Computed values

PET-OMat-S (machine-learned potential) predicts that a Bi3Pt2Mg8(110) slab in Cmmm, orthorhombic (15.3 Å film) has a surface formation energy of 0.55 J/m^2.

HISS gives an Al3Cu4(11-20) slab in R3m, rhombohedral (4.1 Å film) (remark: doubtful: it includes the strain energy of another functional's geometry) a surface formation energy of 1.31 J/m^2.

DFT (PBEsol) predicts that a Cu2AuSiS4(100) slab in I-42m, tetragonal (5.4 Å film) has a N(E) within ~0.2 eV of EF of 0.823 states/eV per atom.

DFT (PBEsol) gives Ca2RhGeSn in C2/m, monoclinic a N(E) within ~0.4 eV of EF of 0.467 states/eV per atom.

HSE06 hybrid DFT predicts that a NiCo5Fe6(10-10) slab in P-3m1, trigonal (10.3 Å film) (remark: doubtful: the result may have an error that comes from the set-up or the analysis) has a largest on-site spin moment of 3.410 Bohr magnetons.

vdW-DF2 predicts that a Zn2CdPbSe4(100) slab in I-4, tetragonal (12.2 Å film) (remark: doubtful: the cells may differ in a second way, such as a distortion that only some of them made, so their differences needn't come from the stated change) has a valence band maximum below the vacuum level of 5.53 eV.

r2SCAN meta-GGA predicts that ZrScSe in P4/nmm, tetragonal has a volume per atom of 21.8 Å^3/atom.

r2SCAN meta-GGA predicts that a GaBiO3(100) slab in Pnma, orthorhombic (8.4 Å film) has a valence band maximum below the vacuum level of 5.78 eV.

optB88-vdW predicts that a Va(Rh)^{×} center in NiRh2ScB in P4/mmm, tetragonal (30-atom cell) has a N(E) within ~0.4 eV of EF of 0.268 states/eV per atom.

SevenNet-l3i5 (machine-learned potential) predicts that a Cd(i)^{×} center in Zn2Cd4Se5Te in Cm, monoclinic (36-atom cell, from the pure elements) has a formation energy of 0.96 eV.

HSE06+D3 gives SnHf4Se9Te in Cm, monoclinic a length of lattice vector a of 23.38 Å, a unit-cell edge length b of 3.775 Å, a unit-cell edge length c of 9.229 Å, a density of 6.981 g cm⁻³, an avg. NN distance rNN of 2.665 Å and a cell angle beta (conventional cell) of 102.5 degrees.

BEEF-vdW gives a Mg2BaP2O8(10-11) slab in P-3, trigonal (12.0 Å film) (remark: doubtful: it includes the strain energy of another functional's geometry) a surface formation energy of 0.50 J/m^2.

DFT (PBEsol) gives Ga4Ni3CoY2 in P-4m2, tetragonal a N(E) within ~0.4 eV of EF of 0.684 states/eV per atom.

MS2 predicts that MoBr2Cl2 in C2/m, monoclinic has a magnetic moment per atom of 0.20 μB per atom.

DFT (PBEsol) predicts that a Ta(W) center in Co5W in P-62m, hexagonal (1 in 6) has a N(E) within ~0.4 eV of EF of 1.186 states/eV per atom, a spin polarisation of the electronic states near the Fermi level of -16.54 %, a net spin magnetic moment per cell of 22.21 Bohr magnetons and a largest on-site spin moment of 0.885 Bohr magnetons.

DFT (PBEsol) gives Sn3AgNi2Pd6 in C2/m, monoclinic a formation energy per atom of -0.39 eV per atom.